rev-vdW-DF2 run on Si-terminated Mo₃Si(110) with one Si atom in the surface plane replaced by Ag finished: height of the silver atom over the uppermost atoms of the pristine surface = 0.45 Å, distance of Ag from the ideal lattice position = 0.48 Å, d_min(Ag–Mo) = 2.85 Å, QTAIM charge of Ag = -0.32 e, maximum displacement of the host atoms = 0.17 Å
rev-vdW-DF2 run on Ag substituting for one Ir atom in the outermost plane of stepped Ir(211) finished: height of the silver atom over the uppermost atoms of the pristine surface = 0.31 Å, distance of Ag from the ideal lattice position = 0.32 Å, d_min(Ag–Ir) = 2.84 Å, QTAIM charge of Ag = 0.12 e, maximum displacement of the host atoms = 0.09 Å
rev-vdW-DF2 run on single Ag_Si defect 2.5 Å beneath the Si-terminated t-WSi₂(112) surface finished: height of the silver atom over the uppermost atoms of the pristine surface = -2.43 Å, distance of Ag from the ideal lattice position = 0.12 Å, d_min(Ag–Si) = 2.47 Å, d_min(Ag–W) = 2.72 Å, QTAIM charge of Ag = -0.44 e, maximum displacement of the host atoms = 0.50 Å
rev-vdW-DF2 run on one Ag-for-Si substitution 4.5 Å deep in CoSi₂(111) with Si termination finished: height of the silver atom over the uppermost atoms of the pristine surface = -4.50 Å, distance of Ag from the ideal lattice position = 0.04 Å, d_min(Ag–Co) = 2.43 Å, d_min(Ag–Si) = 2.72 Å, QTAIM charge of Ag = -0.16 e, maximum displacement of the host atoms = 0.15 Å
rev-vdW-DF2 run on Ag in place of one Si atom 3.5 Å below the Ni-terminated δ-Ni2Si(100) surface, axes b < a < c finished: height of the silver atom over the uppermost atoms of the pristine surface = -3.64 Å, distance of Ag from the ideal lattice position = 0.12 Å, d_min(Ag–Ni) = 2.44 Å, d_min(Ag–Si) = 2.94 Å, QTAIM charge of Ag = -0.18 e, maximum displacement of the host atoms = 0.20 Å
rev-vdW-DF2 run on substitutional silver impurity on a host site 4.5 Å below the stepped (211) face of rhodium finished: height of the silver atom over the uppermost atoms of the pristine surface = -4.53 Å, distance of Ag from the ideal lattice position = 0.01 Å, d_min(Ag–Rh) = 2.72 Å, QTAIM charge of Ag = 0.03 e, maximum displacement of the host atoms = 0.06 Å